Simulation summary

Within r²SCAN, AgBa₂CuO₈ (P1) (remark: doubtful: two programs disagree under PBEsol) is found to have a mean electron effective mass of 2.38 electron masses.
Within r²SCAN, Cu₃S₂Sn₂ (R3̄m) is found to have a density of 6.560 g/cm³, a mean distance to the nearest neighbour of 2.439 Å, a lattice constant a of 5.630 Å, a lattice constant c of 13.62 Å and a mean distance from the Cu site to its 2 nearest neighbours of 2.293 Å.
Within PET-OMat-S (machine-learned potential), CrMnNb₂ (Fm3̄m) (+1% uniaxial strain along [001]) (remark: without LO-TO splitting) is found to have a highest zone-center phonon frequency of 252 cm⁻¹.
As₂CaMn₂ (P3̄m1) (+3% biaxial strain in the (0001) plane) was studied in r2SCAN+SOC (remark: not the ground state), where its density of states within about 0.2 eV of the Fermi level equals 0.218 states/eV per atom, its largest spin moment on one atom equals 4.402 μB and its largest orbital moment on one atom, in size equals 0.005 μB.
Within r²SCAN, CdHgS₅Zn₃ (R3m) is found to have a lattice constant a of 3.933 Å, a lattice constant c of 49.00 Å, a density of 5.080 g/cm³ and a mean distance to the nearest neighbour of 2.373 Å.
Within PBEsol, CoLuZn (Imma) (remark: without LO-TO splitting) is found to have a highest zone-center phonon frequency of 283 cm⁻¹.
scheelite-type barium molybdate (I4₁/a) (+1.5% biaxial strain in the (001) plane) was studied in r²SCAN, where its lattice constant a equals 5.700 Å, its lattice constant c equals 12.56 Å, its density equals 4.838 g/cm³, its mean distance to the nearest neighbour equals 1.935 Å, its shortest distance from Mo to its first shell of neighbours equals 1.774 Å and its longest distance from Mo to its first shell of neighbours equals 1.774 Å. In experiments on unstrained BaMoO4 (I41/a), the density is 4.975 g/cm³ (298 K). In experiments on unstrained BaMoO4 (scheelite, I41/a), a = 5.62, c = 12.82 Å (X-ray diffraction).
CaCo₂GeSi (I4mm) was studied in HISS (remark: without LO-TO splitting), where its highest zone-center phonon frequency equals 418 cm⁻¹.
AlAs₄NSb₄ (I4̄) was studied in rev-vdW-DF2 (remark: without LO-TO splitting), where its highest zone-center phonon frequency equals 356 cm⁻¹.
bismuth ferrite (Pm) was studied in PBEsol+DMFT (remark: not the ground state), where its largest lasting moment of a d shell in the paramagnet equals 4.688 μB and its largest instantaneous moment of a d shell equals 4.717 μB.
Within HSE06, YZn₂Zr (Fm3̄m) is found to have a bulk modulus of 83 GPa.
NiAs-type aluminum arsenide (+1% uniaxial strain along [0001]) was studied in HSE06, where its lowest optical phonon at the zone centre (negative if imaginary) equals 160.1 cm⁻¹.